{"formula": "K2BaPu3O12", "sg": "P-1", "xc": "DFT-r2SCAN", "effective mass of holes in a direction inclined at 5° to [10−1] [m₀]": 5.7}